{"formula": "ClMo3Se7Ta", "sg": "No. 38", "case": "close pair", "xc": "HSE06+D3(BJ)", "remark": "doubtful: it includes the strain energy of another functional's geometry", "interaction energy of the pair (negative for attraction) [eV]": 0.562}
{"formula": "Cu4S7SeSn2Zn2", "sg": "No. 8", "case": "middle pair", "xc": "MACE-MPA-0 (machine-learned potential)", "interaction energy of the pair (negative for attraction) [eV]": 0.043}
{"formula": "Al5B20C2N23", "sg": "No. 1", "case": "close pair", "xc": "MS-PBEl", "remark": "doubtful: it includes the strain energy of another functional's geometry", "interaction energy of the pair (negative for attraction) [eV]": -2.087}
{"formula": "Bi6IS11", "sg": "No. 8", "case": "far pair", "xc": "MS-PBEl", "remark": "doubtful: it includes the strain energy of another functional's geometry", "interaction energy of the pair (negative for attraction) [eV]": -0.603}
{"formula": "ClNb2S6Se5Sn4", "sg": "No. 8", "case": "close pair", "xc": "rVV10", "interaction energy of the pair (negative for attraction) [eV]": -0.212}
{"formula": "SnPt7Al4", "sg": "Cm", "case": "far pair", "xc": "DFT-r2SCAN", "remark": "doubtful: the reference from which the result counts may be unsound", "interaction energy of the pair (negative for attraction) [eV]": 1.064}
{"formula": "ClRe3S11Ta3", "sg": "No. 1", "case": "middle pair", "xc": "PET-OMat-S (machine-learned potential)", "remark": "doubtful: it includes the strain energy of another functional's geometry", "interaction energy of the pair (negative for attraction) [eV]": 0.420}
{"formula": "C9Ru2Ta16", "sg": "No. 12", "case": "middle pair", "xc": "DFT-r2SCAN", "remark": "doubtful", "interaction energy of the pair (negative for attraction) [eV]": -0.232}